When the elementary step CH$_{2}$C(OH)CHCO* + * → CH$_{2}$C(O)CHCO* + H* on Rh(111) is calculated with rev-vdW-DF2, the O-H distance in the transition state (breaking bond) is 1.41 Å, the magnitude of the transition state's imaginary frequency (rigid slab) is 941 cm-1, the net Bader charge on the adsorbate in the transition state is -0.62 e and the zero-point correction to the forward barrier is -0.20 eV. When the gas-phase dissociation MoO(acac)⁻ → MoO⁻ + acac (acac: acetylacetonato) is calculated with ωB97M-V//ωB97X-D3(BJ) (remark: not checked against measurements; spin-contaminated; a ground state's spin is unsure), the dissociation energy at 0 K is 4.89 eV. When an In atom (bonded to 5 O; 3.48 Å from the defect) at interstitial H (charge -1; as a hydroxyl; nearest metals Zn at 2.4 Å, Zn at 2.5 Å, In at 2.6 Å, Zn at 3.0 Å and Ga at 3.4 Å) in InGaZnO$_{4}$ (amorphous) is calculated with HSE06 on r²SCAN geometries (remark: such values missed their lab check, which had only other elements; a learned potential made the glass; metals trap two of the electrons, and in HSE06 such forms are almost never as stable as charge +1), the quadrupole coupling C_Q of ¹¹⁵In is 216 MHz. When the reaction CCCHCO* → CHCO* + C2* on Mo(110) is calculated with r²SCAN+rVV10//rev-vdW-DF2 (remark: the same calculation in rev-vdW-DF2 missed its lab check), the activation barrier from the adsorbed reactant is 0.80 eV. We ran r²SCAN+rVV10 on wz-GaN:Li,Hf with 8.33% Li and 16.7% Hf as percentages of all cation sites (0 GPa, Ga$_{36}$Hf$_{8}$Li$_{4}$N$_{48}$ quasirandom supercell, single configuration) and found that its density is 6.745 g/cm³, its effective polar phonon frequency (perpendicular to c) is 526 cm-1 and its effective polar phonon frequency (along c) is 479 cm-1. When rhenium incorporated on the silicon sublattice (Re$_{\mathrm{Si}}$) in quartz (SiO$_{2}$) (#154) (optimal growth conditions for doping, Re at 0 eV and Si at -4.13 eV on a chemical-potential scale where the pure elements are 0) is calculated with r²SCAN with HSE06 band edges (remark: an unsure finite-size correction; not checked against measurements), the formation energy with Fermi level at valence band top (charge +3) is -1.87 eV, the formation energy with Fermi level at valence band top (charge +2) is -1.90 eV and the formation energy with Fermi level at valence band top (charge -3) is 23.71 eV. We ran rev-vdW-DF2 on Al(CH$_{3}$CH(CH$_{2}$)CH$_{3}$)* + H* → Al* + CH$_{3}$CH(CH$_{3}$)CH$_{3}$* on Al/Ir-terminated IrAl(110) and found that its Al-C distance in the transition state (breaking bond) is 2.17 Å, its C-H distance in the transition state (forming bond) is 1.42 Å, its magnitude of the transition state's imaginary frequency (rigid slab) is 1257 cm-1, its net Bader charge on the adsorbate in the transition state is 1.23 e and its zero-point correction to the forward barrier is -0.03 eV. We ran transition-state theory on optB88-vdW//r²SCAN+rVV10 on the reaction [C5H7O2]* + HfCp(NMe2)3 → NMe2* + [C5H7O2]Hf(C5H5)(NMe2)2* (HfCp(NMe2)3 = (cyclopentadienyl)tris(dimethylamido)hafnium) at a full inhibitor layer of acetylacetone (enol) (bound by Hacac + OH* → C5H7O2* + H2O; 3.3 per nm²), less one molecule per cell, on amorphous HfO$_{2}$ surface bearing 6.7 OH groups per nm² (cell footprint 1.19 nm², gas pressure set to 10 Pa) (remark: not checked against measurements; a higher saddle may lie on the way; from a constrained structure, not a true saddle; one patch of a glass that a learned potential made; other bonds change too; with estimated vibrations) and found that its log10 of the net rate per site in s⁻¹, ignoring competing reactions (150 °C) is -25.1, its log10 of the net rate per site in s⁻¹, ignoring competing reactions (250 °C) is -21.2 and its log10 of the net rate per site in s⁻¹, ignoring competing reactions (350 °C) is -18.6. We ran DD-RSH-CAM on hafnium incorporated on the boron sublattice (Hf$_{\mathrm{B}}$) in monoclinic Al$_{7}$BN$_{8}$ (#8) (atomically ordered alloy) and found that its distance from the Hf atom to its nearest neighbour, N (charge -3) is 2.04 Å and its displacement of the Hf atom from the lattice site (charge -3) is 0.19 Å. We ran HSE06 on Zn on Si's site next to a vacancy of Si in diamond cubic Si (Fd-3m) (in its lowest form at each charge) (remark: the spin is unsure) and found that its transition level above the valence band top at a hydrostatic volume change of +1.5% (-1/-2) is 0.846 eV, its transition level above the valence band top at +2% biaxial strain in the (001) plane in the most favourable orientation (-1/-2) is 0.611 eV and its transition level above the valence band top at +1% strain under uniaxial stress along [110] in the most favourable orientation (-1/-2) is 0.934 eV. When a free-standing (001) film of 8 cation layers cut from polar orthorhombic (Pca21) ZrO2 (polar axis c, bare, faces named by its polarization as cut) is calculated with r²SCAN+rVV10 (remark: this method missed its lab check; the film left that phase as it relaxed, and what it became depends on the search), the change from the bulk in the spacing between cation layers 1 and 2 (counted from the polarization's positive face) is 4.9 %, the change from the bulk in the spacing between cation layers 2 and 3 (counted from the polarization's positive face) is 4.7 %, the change from the bulk in the spacing between cation layers 3 and 4 (counted from the polarization's positive face) is 4.3 %, the change from the bulk in the spacing between cation layers 4 and 5 (counted from the polarization's positive face) is 4.3 %, the change from the bulk in the spacing between cation layers 5 and 6 (counted from the polarization's positive face) is 4.5 % and the change from the bulk in the spacing between cation layers 6 and 7 (counted from the polarization's positive face) is 4.0 %. We ran a collision-limit estimate on ωB97M(2)//PBE0-D3(BJ) on the gas-phase reaction SiCl4 → SiCl3 + Cl (remark: not checked against measurements) and found that its log10 of an upper bound on the high-pressure rate constant in s⁻¹ (200 °C) is -32.7, its log10 of an upper bound on the high-pressure rate constant in s⁻¹ (300 °C) is -23.9 and its log10 of an upper bound on the high-pressure rate constant in s⁻¹ (400 °C) is -17.7.